formula & space group & system & theory & remark & result \\
\hline
ordered Hg0.25Zn0.75Se & Cm, No. 8 & using the HgZn3S4 cell parameters & GGA-PBE & doubtful: the cells may differ in a second way, such as a distortion that only some of them made, so their differences needn't come from the stated change & direction-averaged hole mass mh (harmonic mean) 0.586 m_e \\
Mo3Se5S & - & sheet, +1.5% biaxial strain in its plane & HSE & - & calculated band-gap energy 1.78 eV \\